Calculated properties

Q: What does vdW-DF give for a (110)-cut slab of GaCuLaCa (roughly 10 Å in thickness, outermost Ca sites occupied by Sr)?
A: The density of states within about 0.2 eV of the Fermi energy is 0.632 states/eV per atom.

Task: estimate the r2SCAN+rVV10 result for Fe_Pt (13-fold site) in orthorhombic PdPt₂Ge (Fmmm) (1/16 substitution) (remark: doubtful: it includes the strain energy of another functional's geometry).
Answer: substitutional energy 0.53 eV

Q: What does optB88-vdW give for Si_As in orthorhombic SnCdPAs (I2₁2₁2₁) (1/10 substitution) (remark: doubtful)?
A: The substitutional energy is 1.41 eV.

Task: estimate the rVV10 result for VSnPtS6 (Cm).
Answer: V/N 20.4 Å³ per atom

Task: estimate the GAM result for monoclinic ThLi₂K₂S₄(010) surface (C2/m) (8.2 Å thick film).
Answer: calculated direct band gap 1.398 eV

Q: What does rVV10+SOC give for a freestanding sheet of tetragonal UNI (P4/nmm) (2-layer) (remark: doubtful)?
A: The vacuum work function is 4.37 eV.

Task: estimate the r2SCAN meta-GGA result for Cu_Co in monoclinic Ni₃PdCo₂Fe₆ (P2/m) (1/4 substitution).
Answer: density of states within about 0.4 eV of the Fermi energy 0.708 states/eV per atom, spin polarization P close to the Fermi level -61.20 %, total spin magnetic moment of the cell 43.24 μB and largest local magnetic moment (spin contribution) 2.909 μB

Q: What does DD-RSH-CAM give for SnGe3Si2N8 (R-3m)?
A: The calculated largest energy gap near the Fermi level is 3.183 eV and the calculated occupied-unoccupied gap is 3.183 eV.

Q: What does HSEsol give for tetragonal BiCu₂AgF₈ (I4̄) (remark: doubtful)?
A: The calculated largest energy gap near the Fermi level is 3.042 eV.

Q: What does r2SCAN meta-GGA give for Ge7S2Se2Te3 (Cm)?
A: The a is 7.700 Å, the b lattice parameter is 4.009 Å and the c-axis length is 23.00 Å.

Q: What does HSE06 hybrid DFT give for Cl_O (6-fold site) in tetragonal Lu₂Ba₂O₅ (P4/mmm) (1/20 substitution)?
A: The largest local magnetic moment (spin contribution) is 0.040 μB.

Task: estimate the DFT (PBEsol) result for Al substituting for B (site 1 of 4) in FeNi5B6 (Amm2) (1 in 18).
Answer: density of states within about 0.4 eV of the Fermi energy 0.364 states/eV per atom, spin polarization P close to the Fermi level -5.09 %, total spin magnetic moment of the cell 2.375 μB and largest local magnetic moment (spin contribution) 0.787 μB

Q: What does EAM (force field) give for orthorhombic Pt₃Mg (Cmmm) (remark: doubtful: it relaxed to a cell whose proportions differ from the given one's by over 8%)?
A: The G_VRH is 46.24 GPa, the VRH Young's modulus is 128.7 GPa and the Poisson's ratio (Hill) is 0.392.

Q: What does DFT (PBEsol) give for F substituting for N in Ti2AlN (P63/mmc) (1 in 8)?
A: The substitutional energy is 1.41 eV.

Q: What does r2SCAN meta-GGA give for a neutral Sr-on-Ca antisite (site 3 of 3) in SrCa3Ag4 (Pmm2) (32-atom cell)?
A: The mean outward relaxation of the nearest neighbours around the defect is 0.048 Å and the maximum change in position of a host atom is 0.056 Å.

Task: estimate the DFT-LDA result for cubic GaIrTiMg(110) surface (F4̄3m) (19.7 Å thick film) (remark: doubtful: it includes the strain energy of another functional's geometry).
Answer: surface energy σ 1.95 J/m2

Task: estimate the optPBE-vdW result for orthorhombic PdRu₃Zr₂Si₃ (Amm2).
Answer: density of states within about 0.2 eV of the Fermi energy 0.684 states/eV per atom

Q: What does PET-OMat-S (machine-learned potential) give for Mn substituting for Rh in ScRh2NiB (P4/mmm) (1 in 12)?
A: The substitutional energy is 1.24 eV.

Task: estimate the DFT-LDA result for orthorhombic Fe₅Si₃ (Cmmm).
Answer: net spin moment 0.47 Bohr magnetons per atom
In the lab, Fe5Si3 (D8_8 (Mn5Si3 type), P63/mcm) shows a saturation moment per atom of 0.606 μB (0 K).

Task: estimate the r2SCAN meta-GGA result for Cu6In2SnSb (Pmm2).
Answer: formation enthalpy 0.09 eV per atom

Task: estimate the HSE06 hybrid DFT result for a (010)-cut slab of CaO₃ (roughly 9 Å in thickness, outermost O sites occupied by S).
Answer: electron affinity 3.04 eV

Task: estimate the DFT (PBEsol) result for tetragonal HgK₂GeSe₄(100) surface (I4̄2m) (4.0 Å thick film).
Answer: electron affinity 3.41 eV

Q: What does DFT (PBEsol) give for Pb substituting for Nb in delta′-NbN (P63/mmc) (1 in 18)?
A: The density of states within about 0.4 eV of the Fermi energy is 0.256 states/eV per atom.

Task: estimate the DFT (PBEsol) result for tetragonal Au₂ScY₂(100) surface (P4/mbm) (11.9 Å thick film).
Answer: surface energy σ 1.40 J/m2